PBEsol predicts that a sheet of 1T-HfS2 (P-3m1) (2 layers) has an ionization potential of 6.4 eV.
LDA gives the Sc2AlN3 (110) surface (I4/mmm) (4.4 Å thin film) an ionization potential of 3.9 eV.